Simulation summary

* BaLaHg$_{4}$ [P6/mmm]: r2SCAN density 10.14 g/cc, energy above the lowest-energy combination of other phases -15 meV atom⁻¹, E$_{coh}$ 1.90 eV per atom, N(E$_{F}$) 0.66 per eV per atom
* WSe$_{3}$Br$_{6}$ [P$\bar{1}$]: HSE06 calculated direct gap E$_{g}$^dir 0.48 eV
* SrZn(CO$_{3}$)$_{2}$ [R$\bar{3}$]: HSE06 calculated direct gap E$_{g}$^dir 6.74 eV, density 3.88 g/cc
* CsLiHg$_{2}$S$_{3}$ [R3m]: HSE06 calculated direct gap E$_{g}$^dir 1.39 eV
* Ba$_{2}$PbUO$_{6}$ [Fm$\bar{3}$m]: r2SCAN density 7.53 g/cc, energy above the lowest-energy combination of other phases 115 meV atom⁻¹, E$_{coh}$ 5.77 eV per atom
* Na$_{3}$Fe$_{4}$As$_{2}$P$_{2}$ [I4/mmm]: r2SCAN net magnetic moment μ 0.00 μB per atom
* Ga3Al5O12 [R3]: HSE06 calculated band gap 6.32 eV
* Co$_{9}$O [P$\bar{3}$m1]: PBE density 8.21 g/cc, energy above the lowest-energy combination of other phases 81 meV atom⁻¹, E$_{coh}$ 4.93 eV per atom, N(E$_{F}$) 0.84 per eV per atom